Simulation summary

Within DD-PBE0 on HSE06 geometries, a vacant N site (VN) in sinoite (Si2N2O) (charge +2, spin 1/2, about C1 symmetry, nucleus: Si with 1 O at 1.59 Å and 2 N at 1.69 to 1.70 Å, with the most spin) (remark: this charge is never the stable one) is found to have a local spin population from Voronoi analysis of 0.361 electrons. Within transition-state theory on rev-vdW-DF2//r2SCAN+rVV10, the reaction Ru(chd)(CO)3 → Ru(chd)(CO)2* + CO (Ru(chd)(CO)3 = tricarbonyl(1,3-cyclohexadiene)ruthenium) at a full inhibitor layer of acetic acid (bound by AcOH + OH* → C2H3O2* + H2O; 3.4 per nm²) on OH-terminated amorphous SiO2 (4.1 OH nm⁻²) (A = 1.45 nm², P = 10 Pa) (remark: not checked against measurements; one patch of a glass that a learned potential made; the slab has a lower form; with estimated vibrations) is found to have a log10 of net reaction events per site per second at 150 °C, disregarding competing reactions of -13.8, a log10 of net reaction events per site per second at 250 °C, disregarding competing reactions of -11.2 and a log10 of net reaction events per site per second at 350 °C, disregarding competing reactions of -9.4. Within detailed balance with unit sticking on r2SCAN+rVV10//rev-vdW-DF2, AlClF2/IrAl(110) with mixed Al/Ir termination (remark: the same calculation in rev-vdW-DF2 missed its lab check on binding energies) is found to have a log10(k_des/s⁻¹) at 200 °C of -8.1, a log10(k_des/s⁻¹) at 300 °C of -3.6 and a log10(k_des/s⁻¹) at 400 °C of -0.6. polar o-HfO2 with 3.12% of the cations replaced by Mg and 1.56% of the O sites left vacant as compensation ((001) film, -2% biaxial strain, Hf31MgO63 SQS cell, homogeneous polarization switching with polar and spacer layers interchanged) was studied in r²SCAN (remark: the same calculation in r2SCAN+rVV10 missed its lab check; real films switch at far lower fields), where its homogeneous-switching coercive field from the path's steepest slope, forward equals 17.1 MV/cm and its intrinsic coercive field for backward switching, from the steepest slope of the energy path equals 15.1 MV/cm. an unsupported (100) thin film of I41/amd anatase TiO2 with a thickness of 7 metal-atom layers (without adsorbed species) was studied in r2SCAN+rVV10 (remark: not checked against measurements), where its surface stress component parallel to the 3.77 Å lattice vector (positive = tensile) equals 2.88 N/m, its diagonal component of the surface stress tensor perpendicular to the 3.77 Å lattice vector (tension taken as positive) equals 1.54 N/m and its magnitude of the shear component of the surface stress along the 3.77 Å axis equals 0.00 N/m. Within ωB97M-V//ωB97X-D3(BJ), the gas-phase dissociative electron attachment e⁻ + i-C3F7 → CF3CCF3⁻ + F (parent molecule: heptafluoroisopropyl radical) (remark: not checked against measurements) is found to have a thermochemical threshold E_th(0 K) of 2.07 eV. Within r2SCAN+rVV10, a vacancy of Pb at the head-to-tail 90° domain wall on (101) in tetragonal PbTiO3 (defect coordinates (0, 0, 0) referred to the nonpolar parent cell, charge q = -2, wall coverage of one defect per 89 Å²) (remark: not checked against measurements; the periodic cell distorts the wall's potential step; uncorrected for its images' field, which can attract the wall; a lower bound) is found to have an overall energy barrier for the domain wall to pass the defect, easier direction of 0.154 eV and a maximum cumulative energy rise as the domain wall passes the defect, harder direction of 0.246 eV. O migration by the interstitial mechanism in Os (P63/mmc) (in the slowest direction, within the (001) plane) was studied in r2SCAN + harmonic transition-state theory (remark: this method missed its lab check on diffusivities; most of the impurity would be trapped at vacancies, so a measured diffusivity would be lower; reaching this path from the most stable site may cost more), where its log10 of the diffusion coefficient in m²/s at 100 °C equals -37.3, its log10 of the diffusion coefficient in m²/s at 400 °C equals -23.4, its log10 of the diffusion coefficient in m²/s at 800 °C equals -17.0, its Arrhenius activation energy E_a of diffusion at 400 °C equals 2.31 eV and its log10 of the diffusion pre-exponential factor D_0 (m²/s) at 400 °C equals -6.1. Within DD-r2SCAN, a W interstitial (W(i)) in 4H-SiC (net magnetization 1 μB (q = +3), 0 μB (q = +2)) (remark: such barriers missed their lab check, and real ones can be far lower) is found to have a classical h⁺ capture barrier (CCD curve crossing, q_initial = +2) of 0.08 eV and a Marcus barrier for valence-band hole capture by the +2 charge state of 0.05 eV. Within r²SCAN, an O vacancy with added H near the interface of Al2O3 on GaN(0001) (interface 1 between GaN (Ga face, (0001)) and amorphous Al2O3, 0.8 Å into the Al2O3) (remark: one site in one model; the passivant doesn't stay bonded at the defect; includes a wider rearrangement of the stack; its depth differs with its charge; the same calculation in HSE06 missed its lab check) is found to have a Fermi level position above the GaN VBM where the stable charge state changes between +3 and +1 of 0.83 eV. the Ir-Ir contact between fcc (001) faces with interfacial N at 6.8 at/nm² (lower layer first, close-packed rows parallel) was studied in PBEsol (remark: the same calculation in r2SCAN missed its lab check; an idealized interface), where its work of separation along the weakest cleavage plane equals 3.85 J/m^2. V_Al on the Al-terminated (001) surface of Os2Al3-type Ru2Al3 (unreconstructed surface, lowest-energy termination) was studied in PBEsol + transition-state theory with r2SCAN vibrations (remark: the same calculation in r2SCAN missed its lab check on pure metals' adatoms; uses lower magnetic states in which it wasn't relaxed), where its common logarithm of the diffusion coefficient of the individual defect in cm²/s at 300 °C equals -14.5, its base-10 logarithm of the surface mass-transport coefficient δD in cm³ s⁻¹ at 100 °C, stoichiometric material equals -52.6, its base-10 logarithm of the surface mass-transport coefficient δD in cm³ s⁻¹ at 300 °C, stoichiometric material equals -37.4 and its base-10 logarithm of the surface mass-transport coefficient δD in cm³ s⁻¹ at 400 °C, stoichiometric material equals -33.2.